First-principles data

formula  space group  case  expt.  method  remark  result
HfPt3Se5Te3  P3m1  -  -  rev-vdW-DF2  -  electronic DOS in a window of about ±0.4 eV centered on the Fermi energy 0.307 states/eV per atom
Zr3Ga5  Cmcm  Li substituting for Ga (site 1 of 3), 1 in 20  -  GGA-PBEsol  -  electronic DOS in a window of about ±0.4 eV centered on the Fermi energy 0.402 states/eV per atom
CrIr2Rh  I4/mmm  (100) surface, 5.7 Å film  -  PBEsol+DMFT  -  largest persistent d-electron local moment in the paramagnet 3.372 μ_B; instantaneous d-shell moment (maximum over sites) 3.666 μ_B
Ti  P6/mmm  (10-11) surface, 6.8 Å film  Ti (P63/mmc): mean surface energy 1.7 J/m²  HSE  doubtful: it includes the strain energy of another functional's geometry  surface formation energy 2.30 J m-2
Tl2CdGeS4  I-42m  (001) slab, 6.5 Å slab  -  r²SCAN  -  electron affinity 5.51 eV
Cd5SSe4  I-4  neutral Se_i center, 30-atom supercell, referenced to the pure elements  -  LDA  doubtful: it includes the strain energy of another functional's geometry  formation energy E_f 1.34 eV
ZrTiSe2S2  P2/m  -  -  r2SCAN+D3(BJ)  -  a 5.958 angstrom; cell parameter along the b axis 3.611 angstrom; lattice constant c 6.247 angstrom; theoretical density 4.464 g/cm3; mean nearest-neighbour (NN) spacing 2.503 angstrom; mean Se–neighbor distance (3 nearest neighbors) 2.600 angstrom
RuIr5  Cmmm  neutral Vac_Ir center (site 1 of 3), 36-atom cell, Ru-rich growth conditions  -  HSE  doubtful: it includes the strain energy of another functional's geometry  formation energy E_f 3.15 eV
Pt2AuAg3  P-3m1  (0001) slab, 14.1 Å slab  -  r2SCAN+D3(BJ)  -  surface formation energy 1.48 J m-2
GeP  -  O_P center in a sheet, sublattice concentration 1/18  -  SevenNet-0+D3(BJ) (machine-learned potential)  -  substitutional energy -1.67 eV
CdZn5S2Se4  P3m1  P_Se center (site 1 of 4), sublattice concentration 1/12  -  LDA  doubtful: it includes the strain energy of another functional's geometry  substitutional energy 1.80 eV
L12 TiAl3  Pm-3m  Pb_Al center, sublattice concentration 1/24  -  TM  -  electronic DOS in a window of about ±0.4 eV centered on the Fermi energy 0.575 states/eV per atom